Calculated properties

Task: estimate the HSE06+D3 result for β-mercury(II) chromate.
Answer: calculated minimum direct band gap 2.81 eV, density ρ 5.99 g/cm³ and decomposition energy (negative if stable) 67 meV atom⁻¹
In the lab, HgCrO4 (monoclinic) shows a density of 6.06 g/cm³ (298 K).